Computed values

At the TASK level, O vacancy decorated with 2 F atoms near the (001) interface of monoclinic HfO2 on amorphous SiO2 (distance to interface 1 = 1.5 Å, in m-HfO2) (remark: one site in one model; the same calculation in HSE06 missed its lab check) shows a (0/-1) charge transition level above the VBM of monoclinic HfO2 of 5.29 eV.

According to HISS, a Fe interstitial defect in m-HfO2 (M_tot = 4 μ_B at q = +2, M_tot = 3 μ_B at q = +1) (remark: the host also self-traps holes; such values missed their lab check) has a free-to-bound emission linewidth at 0 K (hole capture in charge state +1) of 0.53 eV.

According to DFT (r2SCAN), cleavage through a sheet of As on Cu sites in the (100) plane of Cu (Fm-3m) (3.92 As per nm² or 1 per 4 primitive cells of the plane, neutral cell, cut between atomic planes 1.79 Å apart, with As on the relaxed surface after cleaving) has an As Bader charge of -0.39 e, a nearest As–Cu separation of 2.536 Å and a height h_As above the highest host surface atom of 0.22 Å.

According to PBEsol ΔSCF on r²SCAN+rVV10 geometries, a C atom (in C6H15O6Si; bonded to 3 H and C; one of 3 alike) of the adsorbed product of the step O-Si(OEt)3* + O3 → O-Si(OEt)2(OCHMe-OOOH)* (earlier: Si(OEt)4 binds at O-H and loses OEt as EtOH) on low-cristobalite SiO2 (101) facet terminated by single silanols at 4.9/nm² (coverage 0.61 × 10¹⁴ cm⁻²) (remark: its lab check passed, but had no case like this; the product may have lower forms) has a binding energy Eb of the carbon 1s level with respect to the vacuum level of the surface without adsorbates (calibrated to one measured line) of 290.72 eV.

According to PBEsol (partly with r²SCAN force constants) + T-matrix and Boltzmann transport, Au at the Ge position in zinc-blende Ge0.5Si0.5 (ordered model, q = +1, without phonon-carrier scattering) (remark: the same calculation in r2SCAN missed its lab check on dopants that give free carriers; rough, as its electronic state depends on the k-points; the real, disordered material conducts heat much less well; the force constants are rough) has a κL at 300 K with 1 × 10¹⁷ defects/cm³ of 105 W/m-K, a κ_lat(300 K) at a defect concentration of 1×10¹⁸ cm⁻³ of 89.3 W/m-K, a κL at 300 K with 1 × 10¹⁹ defects/cm³ of 54.6 W/m-K and a phonon thermal conductivity at 300 K and a defect density of 1 × 10²⁰ cm⁻³ of 20.9 W/m-K.

At the hybrid DFT (HSE06) level, Al on Ga's site next to interstitial O in InGaZnO4 (P2/m) (with its cations ordered, net spin 1 μB at charge -1 and 0 μB at charge -2, in a metastable form at charge -2) (remark: one charge is never the lowest (negative U); the pair isn't bound at some charges) shows a transition level ε(-1/-2) measured from the VBM of 2.38 eV and a transition level ε(-1/-2) measured down from the CBM of 0.64 eV.

At the HSE06 on r²SCAN geometries level, an In atom (bonded to 6 O; 3.82 Å from the defect) at an O vacancy (charge 0; the missing O was bonded to 2 In and 2 Zn; nearest metals Zn at 1.7 Å, In at 1.8 Å, In at 2.1 Å, Zn at 2.3 Å and Zn at 3.0 Å) in amorphous oxide of In and Zn in the atomic ratio 1:1 (remark: such values missed their lab check, which had only other elements; a learned potential made the glass) shows a ¹¹⁵In NMR quadrupolar coupling parameter C_Q of 259 MHz.

According to DFT (PBEsol), Ni substituting for Al at the Σ3 (112)[1-10] symmetric tilt grain boundary in RhAl with the CsCl structure (Γ = 1/0.87 atoms/nm²) (remark: not checked against measurements) has a solute-induced change in the work of separation per solute atom in the Rice-Wang model, solute staying where cleavage leaves it (negative = embrittling) of 0.73 eV.

According to hybrid DFT (HSE06), a Ta interstitial defect in α-Al2O3 (R-3c) (charge +2, spin 1/2, about Ci symmetry, nucleus: Al with 6 O at 1.80 to 2.01 Å, 2.9 Å from the atom with the most spin, mean of 2 alike) (remark: this charge is never the stable one) has an integrated spin magnetization in the atom's Voronoi volume of 0.006 electrons, a site-projected net spin of s character (PAW sphere) of 0.001 electrons, a p contribution to the site's PAW-sphere spin magnetisation of -0.001 electrons and a Nd↑ − Nd↓ in the atom's PAW sphere of 0.002 electrons.

At the ωB97M-V/C-PCM//B3LYP-D4 level, HF-induced splitting of GaCl2(H2O)-NHGa(OH)2(H2O) (GaN model cluster) at its Ga–N bond with H3O⁺ as co-reactant under aqueous conditions (with 3 extra waters treated explicitly, 1 mol L⁻¹ preassembled etchant, metal first coordinates the incoming group) (remark: this method missed its lab check; includes the metal's uptake of water; the metal may hold too few waters; forms with a further bridge, which can be much lower, were left out) shows a free energy of the pre-reaction complex with respect to the isolated reactants at 25 °C of -44.3 kJ mol⁻¹, a G_rel of the 1st TS (forming Ga–F bond, 25 °C, zero at separated reactants) of -40.6 kJ mol⁻¹, a relative free energy of the pre-cleavage intermediate carrying a new non-aqua ligand on the metal (25 °C, sum of isolated reactants set to zero) of -46.3 kJ mol⁻¹, a Gibbs energy at 25 °C of the second transition state, where the gallium–nitrogen bond breaks, referenced to infinitely separated reactants of 5.3 kJ mol⁻¹ and a Gibbs free energy change from the separated reactants to the product complex at 25 °C of -79.6 kJ mol⁻¹.

At the r²SCAN+rVV10 on rescaled r²SCAN geometries level, an Ar interstitial defect in TaC (Fm-3m) (lowest-energy site, relative to Ar gas) (remark: not checked against measurements; the small cell strains the interstitial, raising its energy) shows a solution energy without ZPE correction of 14.11 eV and a solution energy including r2SCAN zero-point energy of 14.16 eV.

According to DFT (r2SCAN), a Ga atom (bonded to 4 O; 3.71 Å from the defect) at an O vacancy holding one H (charge +1; as H on metal; the missing O was bonded to 1 In, 2 Ga and 1 Zn; nearest metals Ga at 1.8 Å, In at 2.3 Å, Ga at 2.8 Å, Zn at 2.9 Å and Zn at 3.2 Å) in amorphous In-Ga-Zn-O (In:Ga:Zn = 1:4:1) (remark: such values missed their lab check; a learned potential made the glass) has a ⁷¹Ga quadrupolar coupling constant C_Q of 33.0 MHz and a η (EFG) of 0.23.